{"compound": "Mg₂Ga₂(CN₂)₅", "space_group": "P-1", "method": "r2SCANh", "mean atomic volume [Å³/atom]": 12.3}